In experiments on unstrained O2Si (amorphous, fused quartz glass), the density is 2.2 g/cm³ (293 K). PBE predicts that O2Si (space group I-4, #82) (under biaxial strain of -1.5% in the (110) plane) has a c-axis length of 5.010 Å, a crystallographic density D_x of 2.063 g/cm^3, an average nearest-neighbor distance of 1.623 Å, a smallest first-neighbour distance of oxygen of 1.621 Å, a largest O–ligand distance in the first coordination shell of 1.629 Å and a lattice strain perpendicular to the (110) planes of 0.251 %. r²SCAN gives InO4ScZn (space group R3m, #160) (under biaxial strain of +1.5% in the (11-20) plane) a c-axis length of 26.84 Å, a crystallographic density D_x of 5.320 g/cm^3, an average nearest-neighbor distance of 2.043 Å, a smallest first-neighbour distance of scandium of 1.969 Å, a largest Sc–ligand distance in the first coordination shell of 2.158 Å and a lattice strain perpendicular to the (11-20) planes of -1.432 %. PBEsol gives TiPdZn2 (space group P4/mmm) (-0.8% biaxial strain in the (100) plane) a c-axis length of 6.367 Å, a crystallographic density D_x of 8.242 g/cm^3, an average nearest-neighbor distance of 2.624 Å, a smallest first-neighbour distance of palladium of 2.592 Å, a largest Pd–ligand distance in the first coordination shell of 2.592 Å and a lattice strain perpendicular to the (100) planes of 1.380 %. PBEsol predicts that AlAuSeTe (space group P4/nmm, #129) (remark: doubtful) has a c-axis length of 12.52 Å. PBEsol predicts that Au2Cu2BiSb (space group I4mm) (remark: doubtful) has a c-axis length of 12.99 Å. PBE predicts that InAlO3 (space group R3m) (-1.5% biaxial strain in the (10-10) plane) has a c-axis length of 17.88 Å, a crystallographic density D_x of 5.694 g/cm^3, an average nearest-neighbor distance of 1.940 Å, a smallest first-neighbour distance of aluminum of 1.878 Å, a largest Al–ligand distance in the first coordination shell of 1.903 Å and a lattice strain perpendicular to the (10-10) planes of 1.423 %. PBEsol gives Ti2CO2 (space group I-4m2) (+1% uniaxial strain along [100]) a c-axis length of 11.73 Å, a crystallographic density D_x of 3.684 g/cm^3, an average nearest-neighbor distance of 1.875 Å, a smallest first-neighbour distance of carbon of 2.034 Å, a largest C–ligand distance in the first coordination shell of 2.037 Å and a strain averaged over the two transverse directions of -0.576 %. PBEsol gives Ba2O6SnTi (space group P4/mmm, #123) (under biaxial strain of +2% in the (100) plane) a c-axis length of 4.149 Å, a crystallographic density D_x of 6.518 g/cm^3, an average nearest-neighbor distance of 2.173 Å, a smallest first-neighbour distance of oxygen of 1.971 Å, a largest O–ligand distance in the first coordination shell of 2.091 Å and a lattice strain perpendicular to the (100) planes of -1.159 %. PBEsol gives AlIn2N3 (space group P3m1, #156) (under biaxial strain of -2% in the (10-10) plane) a c-axis length of 16.26 Å, a crystallographic density D_x of 6.133 g/cm^3, an average nearest-neighbor distance of 2.010 Å, a smallest first-neighbour distance of nitrogen of 1.859 Å, a largest N–ligand distance in the first coordination shell of 2.169 Å and a lattice strain perpendicular to the (10-10) planes of 1.823 %. PBE predicts that CaSe2Sn (space group R-3m, #166) (under biaxial strain of +1.5% in the (11-20) plane) has a c-axis length of 21.42 Å, a crystallographic density D_x of 4.664 g/cm^3, an average nearest-neighbor distance of 3.015 Å, a smallest first-neighbour distance of calcium of 2.998 Å, a largest Ca–ligand distance in the first coordination shell of 3.041 Å and a lattice strain perpendicular to the (11-20) planes of -1.086 %. PBEsol gives HfNbO4 (space group P-4m2, #115) (-1.5% [100] uniaxial strain) a c-axis length of 5.048 Å, a crystallographic density D_x of 8.855 g/cm^3, an average nearest-neighbor distance of 2.042 Å, a smallest first-neighbour distance of oxygen of 2.023 Å, a largest O–ligand distance in the first coordination shell of 2.577 Å and a strain averaged over the two transverse directions of 0.490 %. PBEsol gives AlN2Sc (space group Pna21, #33) (under biaxial strain of -1.5% in the (100) plane) (remark: doubtful) a c-axis length of 4.717 Å.